We ran r2SCAN on monoclinic Ni<sub>3</sub>CaSr<sub>2</sub>Si<sub>6</sub> [C2/m] and found that its mean distance from Sr to its 20 nearest neighbours is 3.531 Å and its mean distance from Ca to its 20 nearest neighbours is 3.527 Å.

When orthorhombic Rh<sub>4</sub>SrBaGe<sub>2</sub>As<sub>2</sub> [Amm2] is calculated with r2SCAN, the mean distance from Sr to its 20 nearest neighbours is 3.660 Å.